Calculated properties

Q: What does TPSS give for Sc3Ti3FeBi2 (P-62m)?
A: The volume is 20.6 Å³/atom.

Task: estimate the GGA-PBEsol result for a thin (101)-oriented layer of RuNb8 (parent-cubic {310} orientation, with a thickness of about 9 Å).
Answer: work function 3.77 eV

Task: estimate the MS1 result for a neutral sulfur-site vacancy (site 1 of 7) in ZrHf3S7Se (Pm, #6) (periodic cell with 24 atoms) (remark: doubtful: the moment doesn't fit the electron count, so bands are partly filled on this k-mesh).
Answer: net spin moment of the cell 1.689 μB and largest spin moment on one atom 0.250 μB

Task: estimate the optB88-vdW result for a neutral Zn vacancy (site 1 of 2) in Zr4Zn3Al (P4/mmm) (32-atom cell, from the pure elements) (remark: doubtful: it includes the strain energy of another functional's geometry).
Answer: defect formation energy 1.77 eV